crystal & symmetry & theory & bulk modulus [GPa] \\
\hline
SrRuZnH$_{6}$ & R3m & PBEsol & 51 \\